Simulation summary

A platinum substitutional on rhodium in CrRh3 (Pm-3m) (with 16.7% platinum) was studied in PBEsol, where its DOS within ~0.4 eV of EF equals 0.993 states/eV per atom, its spin polarization near EF equals 39.04 %, its total spin magnetic moment of the cell equals 2.794 μ_B and its maximum local spin moment equals 1.891 μ_B. WCo5 (P-62m) was studied in PBEsol, where its formation enthalpy equals -0.01 eV per atom. Within r2SCAN, a tellurium substitutional on phosphorus (site 3 of 3) in Al3NP2 (P-4m2) (1-in-16 replacement) is found to have a lattice parameter along the a axis of 3.635 Å, a c lattice constant of 15.22 Å, a mean distance between the dopant and its 4 nearest neighbours of 2.573 Å and a relative variation of the volume per atom of 1.480 %. A (11-20)-oriented surface of CoCu2 (P-6m2) (slab thickness = 4.9 Å) was studied in PET-OMat-S (machine-learned potential), where its surface energy per unit area equals 1.85 J/m2. Within PBEsol, Ga2Al2B2As5P (C2) (remark: doubtful: it relaxed to a cell whose proportions differ from the given one's by over 8%) is found to have a calculated band gap Eg of 0.44 eV. A thallium substitutional on tin in SnGaF5 (C2/c) (1-in-4 replacement) was studied in HSE06, where its calculated largest spacing between adjacent energy levels near the Fermi level equals 2.491 eV, its calculated ε(lowest unoccupied) − ε(highest occupied) equals 1.597 eV, its total spin magnetic moment of the cell equals 1 μ_B and its maximum local spin moment equals 0.257 μ_B. Within AM05, a (001)-oriented surface of TlTaSe3 (Pnma) (slab thickness = 22.1 Å) is found to have an ionisation energy of 5.06 eV. The (101) surface of MgY5Sc4 (P4/mmm) (10.2 Å film) was studied in SG4, where its DOS within ~0.2 eV of EF equals 1.777 states/eV per atom. CaBiS2Cl (C2/m) was studied in PBEsol, where its frequency of the lowest Γ-point optical mode (negative values denote imaginary frequencies) equals 35.39 cm⁻¹. A (11-20)-oriented surface of Hg3ZnSe2Te2 (R3m) (slab thickness = 11.0 Å) was studied in PBEsol, where its ionisation energy equals 5.08 eV. The (111) surface of Sc2CrH6 (Fm-3m) (7.5 Å film) was studied in HSE06, where its ionisation energy equals 3.50 eV. Within PBEsol, a (001)-oriented surface of NiCu (I4_1/amd) (slab thickness = 15.7 Å) is found to have a work function φ of 5.01 eV.